Computed values

ordered In0.5Ga0.5N (Pna2_1, #33) was studied in r²SCAN (remark: doubtful: it includes the strain energy of another functional's geometry), where its E − E(P-6m2) equals -314.0 meV atom⁻¹. GaSe (P6_3/mmc, #194) was studied in LDA (remark: doubtful: it includes the strain energy of another functional's geometry), where its E − E(P-6m2) equals 228.1 meV atom⁻¹. Within LDA, 3C-SiC (F-43m) (remark: doubtful: it includes the strain energy of another functional's geometry) is found to have an E − E(P-6m2) of -2104 meV atom⁻¹. Within GGA-PBEsol, YAgO2 (P6_3/mmc, #194) (remark: doubtful: it includes the strain energy of another functional's geometry) is found to have an E − E(P-6m2) of -360.8 meV atom⁻¹. Within r2SCAN+rVV10, ordered In0.5Ga0.5Se (P4/ncc, #130) (remark: doubtful: it includes the strain energy of another functional's geometry) is found to have an E − E(P-6m2) of 22.56 meV atom⁻¹. CoCu (Pm-3m, #221) was studied in PET-OMat-S (machine-learned potential), where its E − E(P-6m2) equals 111.0 meV atom⁻¹. ordered Mg0.5Zn0.5O (P3m1, #156) was studied in rSCAN (remark: doubtful: it includes the strain energy of another functional's geometry), where its E − E(P-6m2) equals -1.55 meV atom⁻¹. Within revTPSS, TiCo (R-3m) (remark: doubtful: it includes the strain energy of another functional's geometry) is found to have an E − E(P-6m2) of -65.84 meV atom⁻¹. Within WC, monoclinic InSe (remark: doubtful: it includes the strain energy of another functional's geometry) is found to have an E − E(P-6m2) of 7.04 meV atom⁻¹. InS (Fm-3m) was studied in LDA (remark: doubtful: it includes the strain energy of another functional's geometry), where its E − E(P-6m2) equals 64.48 meV atom⁻¹. BN (F-43m, #216) was studied in r²SCAN (remark: doubtful: it includes the strain energy of another functional's geometry), where its E − E(P-6m2) equals 72.71 meV atom⁻¹. GaTe (R3m, #160) was studied in PET-OMAD-S (machine-learned potential) (remark: doubtful: it includes the strain energy of another functional's geometry), where its E − E(P-6m2) equals -0.01 meV atom⁻¹. Within GGA-PBE, AlN (P-6m2) (started as WC type) (remark: doubtful: it includes the strain energy of another functional's geometry) is found to have an E − E(P-6m2) of 363.3 meV atom⁻¹. MoNbN2 (I4_1/amd, #141) was studied in MACE-MPA-0 (machine-learned potential), where its E − E(P-6m2) equals 131.5 meV atom⁻¹. Within GGA-PBE, orthorhombic BeSiN2 (Pna21) is found to have an E − E(P-6m2) of -1086 meV atom⁻¹.